Task: estimate the r2SCAN+D3(BJ) result for the neutral V_{Sn} defect (site 2 of 2) in Sn4PtS10 [#164] (supercell size: 45 atoms, reference: pure elements).
Answer: ΔEf 3.7 eV

Q: What does BEEF-vdW give for V2MnSi6 [C222] (remark: doubtful: it includes the strain energy of another functional's geometry)?
A: The formation enthalpy is -0.4 eV per atom.

Task: estimate the B3LYP result for Mg2ZnAs2 [#156].
Answer: calculated widest band gap in the vicinity of the Fermi level 1.564 eV and calculated gap between the highest occupied and lowest unoccupied levels 1.564 eV

Task: estimate the PBEsol result for CaMg3La2Pt4 [#21].
Answer: isotropic aggregate VP 3.482 km/s, vt (polycrystal) 1.421 km/s and Debye temperature (elastic) 171.8 K

Task: estimate the r2SCAN result for YWO4 [#15].
Answer: lattice parameter along the a axis 6.764 Å, cell parameter along the b axis 10.99 Å and lattice constant c 5.037 Å

Q: What does GFN1-xTB (tight binding) give for the Nb_{Mo} defect in TaWMo2Se8 [#44] (1 of 4 replaced)?
A: The DOS within ~0.4 eV of EF is 0.530 states/eV per atom.

Task: estimate the HSE06 result for a (11-20) slab of ZrNbCGe [#164] (8.1 Å thin film).
Answer: DOS within ~0.2 eV of EF 0.389 states/eV per atom

Task: estimate the r2SCAN result for Co substituting for Ni in MnPd6Ni [P4/mmm] (1 in 4).
Answer: DOS within ~0.4 eV of EF 0.879 states/eV per atom, spin polarization ratio near the Fermi energy -41.16 %, net magnetic moment of the simulation cell (spin only) 29.61 μ_B and maximum local spin moment 4.258 μ_B